Simulation summary

We ran HSE06 hybrid DFT on S at the N position adjacent to Be at the Al position in wurtzite AlN in P6<sub>3</sub>mc, #186 (charge +1, spin 1/2, about Cs symmetry, nucleus: N with 3 Al at 1.90 Å, with the most spin) and found that its isotropic ¹⁴N hyperfine coupling a is 22.3 MHz, its axial ¹⁴N hyperfine coupling b (A∥ = a + 2b) is 34.9 MHz, its quadrupole coupling eQVzz/h of ¹⁴N is 5.67 MHz, its field-gradient asymmetry η is 0.04, its net spin on the atom (in its Voronoi cell) is 0.752 electrons and its net s spin on the atom (in its PAW sphere) is 0.018 electrons.